Calculated properties

We ran hybrid DFT (HSE06) on the point defect As_Al in InAlAs₂ (space group #160) and found that its transition level above valence band (+2/+1) is 0.21 eV, its transition level below conduction band (+2/+1) is 1.17 eV, its transition level above valence band (+1/0) is 0.59 eV and its transition level below conduction band (+1/0) is 0.80 eV.

When the point defect B_Si in orthorhombic antiperovskite Ca₃SiO (space group #62) is calculated with r2SCAN with HSE06 band edges, the transition level above valence band (0/-1) is 0.17 eV and the transition level below conduction band (0/-1) is 0.44 eV.

When the point defect Hᵢ in YSc₅N₆ (space group #12) is calculated with hybrid DFT (HSE06), the transition level above valence band (+1/0) is 0.95 eV and the transition level below conduction band (+1/0) is 0.00 eV.

When the point defect In_Cd in Cd₃Se₂S (space group #9) (4a position with (x, y, z) = (0.0, 0.24, 0.51)) is calculated with hybrid DFT (HSE06), the transition level above valence band (+1/0) is 1.67 eV and the transition level below conduction band (+1/0) is 0.02 eV.

When the point defect F_Se in Ge₈Se₇S (space group #2) (2i site at (0.03, 0.52, 0.15)) is calculated with r2SCAN+rVV10 with HSE06 band edges, the transition level above valence band (+1/-1) is 0.80 eV and the transition level below conduction band (+1/-1) is 0.61 eV.

We ran hybrid DFT (HSE06) on the point defect Alᵢ in Ca₃Al₂P₄ (space group #15) and found that its transition level above valence band (+3/+2) is 1.04 eV, its transition level below conduction band (+3/+2) is 0.89 eV, its transition level above valence band (+2/+1) is 1.29 eV, its transition level below conduction band (+2/+1) is 0.64 eV, its transition level above valence band (+1/0) is 1.59 eV and its transition level below conduction band (+1/0) is 0.34 eV.

When C_Si-F_C in 4H-SiC (space group #186) is calculated with hybrid DFT (HSE06), the transition level above valence band (0/-1) is 2.87 eV, the transition level below conduction band (0/-1) is 0.27 eV, the transition level above valence band (-1/-3) is 3.13 eV and the transition level below conduction band (-1/-3) is 0.01 eV.

We ran DD-RSH-CAM on the point defect N_S in AgZn₂InS₄ (space group #121) and found that its transition level above valence band (0/-1) is 1.05 eV and its transition level below conduction band (0/-1) is 1.70 eV.